crystal	space group	functional	bulk modulus [GPa]
Mn₂Ir	Cmmm	r2SCAN meta-GGA	167